First-principles data

[r2SCAN] CdMn6O8 [Fm-3m]: ΔE_f = -1.71 eV per atom
[r2SCAN] tetragonal Hf2Si2AsTe [P4/nmm], spin-paired calculation: bulk modulus B_0 = 105 GPa
[r2SCAN] orthorhombic RhSbTe [Pca21]: ΔE_f = -0.56 eV per atom
[HSE06] cubic RhAs3 [Im-3]: theoretical smallest valence-to-conduction band separation at the same k-point = 0.05 eV
[r2SCAN] triclinic Mg2Ti3N5 [P-1]: volumetric mass density = 4.51 g/cm3, formation energy with respect to competing phases = -2 meV atom⁻¹, energy of cohesion = 5.79 eV per atom, total DOS at the Fermi energy = 0.21 per eV per atom
[r2SCAN] orthorhombic Sb2SeS2 [Pnma]: ε_∞ (r2SCAN) = 12.03
[HSE06] monoclinic MnFeO3 [Cc]: theoretical smallest valence-to-conduction band separation at the same k-point = 2.81 eV, volumetric mass density = 5.22 g/cm3 [measured: MnFeO3 (bixbyite, Ia-3): density 4.945 g/cm³]
[PBE] tetragonal CaBeSiO4 [I-4]: theoretical band gap E_g = 5.45 eV
[r2SCAN+U] orthorhombic Ba2MnOF5 [Cmmm] (remark: the magnetic order is undecided): total magnetic moment per atom = 0.44 μB/atom
[PBE] hexagonal GdPt2Sn [P63/mmc]: G-modulus = 45.2 GPa, modulus of elasticity in tension = 121 GPa
[r2SCAN] orthorhombic V3Cr2IrSi2 [Pmm2]: maximum local moment m_max = 1.72 μB, saturation magnetization = 0.00 T, magnitude of the spin polarization at the Fermi level = 0.0 %, energy of the lowest non-ferromagnetic order relative to the ferromagnetic state = -62 meV per magnetic atom
[r2SCAN] L10 TiAl (remark: the magnetic order is undecided): maximum local moment m_max = 0.36 μB, saturation magnetization = 0.00 T, magnitude of the spin polarization at the Fermi level = 0.0 %, energy of the lowest non-ferromagnetic order relative to the ferromagnetic state = -1 meV per magnetic atom
[HSE06] tetragonal Na2SrP2 [I4/mmm]: cell volume per atom = 23.1 Å3/atom
[r2SCAN] orthorhombic PaVB4 [Cmmm]: total magnetic moment per atom = 0.00 μB/atom
[r2SCAN] Hf5CoIn3 [I4mm]: maximum local moment m_max = 1.37 μB, saturation magnetization = 0.06 T, magnitude of the spin polarization at the Fermi level = 10 %, energy of the lowest non-ferromagnetic order relative to the ferromagnetic state = 0.3 meV per magnetic atom
[r2SCAN] orthorhombic TlAuS2 [Pmmm]: total magnetic moment per atom = 0.00 μB/atom
[HSE06] rhombohedral Ra2LaBiO6 [R-3]: theoretical smallest valence-to-conduction band separation at the same k-point = 3.76 eV
[optB86b-vdW] BaBO2Cl [P21]: ΔE_f = -2.83 eV per atom
[r2SCAN] monoclinic BaSnS2 [P21/c]: theoretical band gap E_g = 1.99 eV [measured: band gap 2.4 eV (monoclinic)]
[r2SCAN's bands with HSE06's correction to the gap (with spin-orbit coupling)] chalcopyrite CuGaTe2 [I-42d], temperature: 300, doping: 20: theoretical band gap with SOC (negative for band overlap) = 1.20 eV
[derived from G₀W₀@HSE06] tetragonal NaLiS [P4/nmm]: E_g(G0W0) − E_g(HSE06) = 1.28 eV
[PBE] Sm3Mg3Ag2In [P-62m]: bulk modulus B_0 = 51 GPa
[r2SCAN] MoFeB [Pnma]: maximum local moment m_max = 2.16 μB, saturation magnetization = 0.00 T, magnitude of the spin polarization at the Fermi level = 0.0 %, energy of the lowest non-ferromagnetic order relative to the ferromagnetic state = -55.1 meV per magnetic atom
[r2SCAN] LaZn2Ga2 [Imm2]: volumetric mass density = 6.97 g/cm3, formation energy with respect to competing phases = 26 meV atom⁻¹, energy of cohesion = 3.07 eV per atom, total DOS at the Fermi energy = 0.29 per eV per atom